{"formula": "La atom dissolved interstitially in amorphous Y2Si2O7", "case": "q = +3, average of the lowest-energy sites of the cells", "xc": "DFT-r2SCAN", "remark": "this method missed its lab check; a learned potential made the glass", "distance from La to its nearest atom [Å]": 2.34}